Within r²SCAN, NbMnB₃ in Cmcm, No. 63 is found to have a plasma energy of 3.85 eV, an RMS Fermi velocity of 4.27 ×10⁵ m/s, a bulk resistivity × electron mean free path of 15.4 ×10⁻¹⁶ Ω m², an ω_p,min of 2.81 eV, a largest principal value of ω_p of 4.80 eV and a ρ_0λ along the best axis of 9.88 ×10⁻¹⁶ Ω m².